First-principles data

PBE run on PbV2P4O14 in No. 2, lattice parameters set to CdV2P4O14 values finished: highest spin magnetic moment among all atomic sites = 1.863 Bohr magnetons
LDA run on BaPbZr2O6 (barium lead zirconium oxide) in No. 123, -1.5% axial strain in the [110] direction (remark: doubtful) finished: directionally averaged hole effective mass (harmonic mean) = 1.473 mₑ
GFN1-xTB (tight binding) run on Ti2S3Se in No. 156 (remark: doubtful: it relaxed to a cell whose proportions differ from the given one's by over 8%; without LO-TO splitting) finished: ω_max(Γ) = 344 1/cm
PBE run on MnFeAs2O6 in No. 8, (001) plane strained biaxially by +1%, remaining dimensions unchanged finished: mean density of states in a window of roughly ±0.2 eV centred on EF = 0.303 states/eV per atom, spin polarization around the Fermi energy = -53.41 %, highest spin magnetic moment among all atomic sites = 3.858 Bohr magnetons, elastic strain energy = 1.257 meV atom⁻¹, direction-averaged in-plane stress σip (positive for tension) = 1.824 GPa